ordered Ta0.5Nb0.5Au (#51) by DFT-r2SCAN → resistivity × MFP, worst axis 13.4 ×10⁻¹⁶ Ω m²
Sc4CoNi3 (#123) by DFT-r2SCAN → resistivity × MFP, worst axis 50.4 ×10⁻¹⁶ Ω m²
Mg3Pd2Ag2 (#12) by DFT-r2SCAN → resistivity × MFP, worst axis 13.7 ×10⁻¹⁶ Ω m²
Au3Sn2Ge (Cmc21) by DFT-r2SCAN → resistivity × MFP, worst axis 20.4 ×10⁻¹⁶ Ω m²
CaIrZnSi2 (#119) by DFT-r2SCAN → resistivity × MFP, worst axis 16.2 ×10⁻¹⁶ Ω m²
Gd7Pd3 (P63mc) by DFT-r2SCAN → resistivity × MFP, worst axis 67.0 ×10⁻¹⁶ Ω m², spin polarization of the current -31 %
Ac2Ir5B4 (#69) by DFT-r2SCAN → resistivity × MFP, worst axis 66.3 ×10⁻¹⁶ Ω m²
Y6Ge2AsS3 (#12) by DFT-r2SCAN → resistivity × MFP, worst axis 45.7 ×10⁻¹⁶ Ω m²
Nb4Ir5Ga (#47) by DFT-r2SCAN → resistivity × MFP, worst axis 19.8 ×10⁻¹⁶ Ω m²
Ca2Pd3Al (#166) by DFT-r2SCAN → resistivity × MFP, worst axis 19.7 ×10⁻¹⁶ Ω m²
AlP3 (#166) by DFT-r2SCAN → resistivity × MFP, worst axis 208 ×10⁻¹⁶ Ω m²
AgPdTe (#129) by DFT-r2SCAN → resistivity × MFP, worst axis 15.6 ×10⁻¹⁶ Ω m²
YCuZn11 (#12) by DFT-r2SCAN → resistivity × MFP, worst axis 16.7 ×10⁻¹⁶ Ω m²
Mo2Rh5Pt (Amm2) by DFT-r2SCAN → resistivity × MFP, worst axis 10.9 ×10⁻¹⁶ Ω m²
LaPd2Al9 (I41/amd) by DFT-r2SCAN → resistivity × MFP, worst axis 24.9 ×10⁻¹⁶ Ω m²
Nb3Rh2Au (#123) by DFT-r2SCAN → resistivity × MFP, worst axis 10.3 ×10⁻¹⁶ Ω m²
Ti4RuCu (P4/mmm) by DFT-r2SCAN → resistivity × MFP, worst axis 31.9 ×10⁻¹⁶ Ω m²
Cr3Rh3Ir2 (Immm) by DFT-r2SCAN → resistivity × MFP, worst axis 13.6 ×10⁻¹⁶ Ω m², spin polarization of the current 11 %
La2RhAu3Ga4 (#115) by DFT-r2SCAN → resistivity × MFP, worst axis 73.4 ×10⁻¹⁶ Ω m²
Ni4Ag2Si7 (#12) by DFT-r2SCAN → resistivity × MFP, worst axis 58.3 ×10⁻¹⁶ Ω m²
MgFeIr6 (P4/mmm) by DFT-r2SCAN → resistivity × MFP, worst axis 10.5 ×10⁻¹⁶ Ω m²
Hf2PtP (P21/m) by DFT-r2SCAN → resistivity × MFP, worst axis 55.2 ×10⁻¹⁶ Ω m²
PrOs4B4 (#86) by DFT-r2SCAN → resistivity × MFP, worst axis 22.5 ×10⁻¹⁶ Ω m²
Ti2Ta4C3As3 (#15) by DFT-r2SCAN → resistivity × MFP, worst axis 22.3 ×10⁻¹⁶ Ω m²
La2YS3 (I4/mmm) by DFT-r2SCAN → resistivity × MFP, worst axis 14.8 ×10⁻¹⁶ Ω m²
BaRh4B (#191) by DFT-r2SCAN → resistivity × MFP, worst axis 16.0 ×10⁻¹⁶ Ω m², spin polarization of the current 24 %
Mn2Ga2Si (#164) by DFT-r2SCAN → resistivity × MFP, worst axis 21.1 ×10⁻¹⁶ Ω m², spin polarization of the current 28 %
monoclinic Ni4B3 by DFT-r2SCAN → resistivity × MFP, worst axis 19.4 ×10⁻¹⁶ Ω m²
CuMg2GeSe4 (#121) by r²SCAN+rVV10 → resistivity × MFP, worst axis 149 ×10⁻¹⁶ Ω m²
Zr5Ru6Sn (#71) by DFT-r2SCAN → resistivity × MFP, worst axis 66.2 ×10⁻¹⁶ Ω m²
CaMgNi2Ge2 (#164) by DFT-r2SCAN → resistivity × MFP, worst axis 41.6 ×10⁻¹⁶ Ω m²
Mg2Pt9Ge (#123) by DFT-r2SCAN → resistivity × MFP, worst axis 15.0 ×10⁻¹⁶ Ω m²